{"compound": "MgPb2Sn2Se5", "space_group": "#160", "method": "optB86b-vdW", "electronic DOS in a window of about ±0.2 eV centered on the Fermi energy [states/eV per atom]": 0.017}